Simulation summary

When InAlGaNAs$_2$ (space group P1, #1) is calculated with GGA-PBEsol, the ⟨d$_{NN}$⟩ for Ga is 2.131 Å.
When Y$_5$Ga$_2$Ge$_2$ (space group Cm, #8) is calculated with r²SCAN, the ⟨d$_{NN}$⟩ for Ga is 2.610 Å and the ⟨d$_{NN}$⟩ for Ge is 2.610 Å.
When ordered In$_{2.5}$Ga$_{0.5}$AlNP$_3$ (space group Cm, #8) is calculated with r²SCAN, the ⟨d$_{NN}$⟩ for Ga is 1.952 Å and the ⟨d$_{NN}$⟩ for In is 2.349 Å.
When Al$_3$Ga$_3$NP$_3$As$_2$ (space group Pm, #6) is calculated with r²SCAN, the ⟨d$_{NN}$⟩ for Ga is 2.141 Å and the ⟨d$_{NN}$⟩ for Al is 2.249 Å.
We ran r²SCAN on Rb$_2$Ga$_2$As$_2$O (space group C2/m, #12) and found that its ⟨d$_{NN}$⟩ for Ga is 1.885 Å.